DFT results

compound	space group	method	remark	result
BaSrBiF	P4/nmm	HSE06	doubtful	effective mass of electrons 0.83 m0
rubidium sodium hydride (RbNa₂H₃)	No. 71	PET-MAD-S 1.6 (machine-learned potential)	without LO-TO splitting	highest-frequency Γ mode without LO–TO splitting 898 cm-1
intermetallic RuCuAl₆	No. 225	PET-OMAD-S (machine-learned potential)	-	wavenumber of the lowest-lying optical phonon at the Brillouin zone centre (negative if imaginary) 114.7 cm-1
V6ZnAu	Pm-3	r2SCAN	-	calculated density 8.558 g/cm3; average nearest-neighbor distance 2.446 Å; a-axis length 4.794 Å; mean Zn-site bond distance (CN = 12) 2.674 Å
ordered Hg₀.₇₅Zn₀.₂₅S₀.₂₅Te₀.₇₅	No. 160	MACE-MPA-0 (machine-learned potential)	-	Hill shear modulus 15.26 GPa; E_Hill 40.46 GPa; second-order elastic constant C11 63.00 GPa; second-order elastic constant C12 28.40 GPa; second-order elastic constant C13 23.79 GPa; second-order elastic constant C33 70.59 GPa
ordered Ba₀.₃₇₅Sr₀.₆₂₅Sn₂	No. 6	HSE06	-	atomic volume 35 Å³ per atom
Cu2FeSiS4	I-42m	r2SCAN	not the ground state	effective mass of electrons 1.99 m0
ordered Hg₀.₅Zn₀.₅S	No. 160	PBEsol	-	theoretical minimum direct band gap 0.205 eV
intermetallic NiPtPb₂	No. 164	SevenNet-0 (machine-learned potential)	without LO-TO splitting	highest-frequency Γ mode without LO–TO splitting 156 cm-1
ordered Ba₂Mg₁.₅Zn₀.₅Al	No. 8	HSE06	-	ΔH_f -0.1 eV/atom
GaIn₂Pb₃Sr₂Zn₂	No. 5	r2SCAN	-	atomic volume 27 Å³ per atom
sodium titanium fluoride (Na₂TiF₆)	No. 189	PBEsol	without LO-TO splitting	highest-frequency Γ mode without LO–TO splitting 502 cm-1